Calculated properties

At the DD-PBE0 on HSE06 geometries level, interstitial C next to interstitial F in diamond cubic Si [Fd-3m] (charge 0, spin 1/2, about Cs symmetry, nucleus: Si with 4 Si at 2.30 to 2.37 Å, 3.4 Å from the atom with the most spin, mean of 2 alike) (remark: sensitive to the k-mesh) shows a Voronoi spin population of the atom of 0.044 electrons.